Calculated properties

1. SrGeSb2O8 (C2/m): SOGGA11 mean atomic volume 16.5 Å³/atom